Calculated properties

When a surface O atom (bonded to 3 Zr, and to Zr of the adsorbate; 0.9 Å below the adsorbate-free surface's top heavy atom) beside the adsorbed product of the step O-H* + Zr(NEtMe)4 → O-Zr(NEtMe)3* + HNEtMe on ZrO$_2$($\bar{1}$11) (monoclinic, hydroxylated, bridging OH at 4.5 nm⁻²) (adsorbate coverage of 0.75 per nm²) is calculated with r²SCAN+rVV10 (remark: the product may have lower forms), the distance from O to its nearest bonded Zr neighbour is 2.20 angstrom, the max. O-Zr bond distance is 2.34 angstrom and the length of the O-Zr bond to the adsorbed species is 2.23 angstrom.